Simulation summary

CAM-B3LYP run on CsNaCdO2 (C2/m) finished: lowest zone-centre optic mode frequency (negative when imaginary) = 25.92 cm⁻¹
DFT-r2SCAN run on ordered Al0.75Ga0.25O (No. 1), uniaxially strained by +2.4% along [001], zero transverse strain finished: E_strain = 5.055 meV atom⁻¹, σ_uniaxial (tensile > 0) = 4.503 GPa
DFT-HSE06 run on Ag3SbO4 (No. 218), uniaxial strain ∥ [110]: +1% finished: E_strain = 0.104 meV atom⁻¹, σ_uniaxial (tensile > 0) = 0.288 GPa
DFT-PBEsol run on Sn3Si2 (Imm2), +1% uniaxial strain along [010], other dimensions held finished: lowest zone-centre optic mode frequency (negative when imaginary) = 35.74 cm⁻¹